| formula | theory | remark | result |
|---|---|---|---|
| pseudomorphic vanadium on tantalum (110) | rev-vdW-DF2 | the same calculation in r2SCAN+rVV10 missed its lab check on wetting | formation energy per atom of monolayer 1 relative to the unstrained bulk metal (negative = wetting) 0.23 eV; differential formation energy per atom of monolayer 2 (reference: unstrained bulk metal) -0.01 eV; differential formation energy per atom of monolayer 3 (reference: unstrained bulk metal) 0.12 eV; change in surface energy on adding the first monolayer, relative to the bulk metal 0.49 J m-2; energy per atom for the first ML to go subsurface, under the outermost substrate layer -0.10 eV |
| the gas-phase reaction Ti(OiPr)4 + HF → TiF(OiPr)3 + iPrOH | ωB97M(2)//PBE0-D3(BJ) | not checked against measurements; the reactants first form a complex; the barrier from the reactants' complex may be much higher | ΔH^‡ at 298 K for one step, referenced to isolated reactants -25.5 kJ/mol |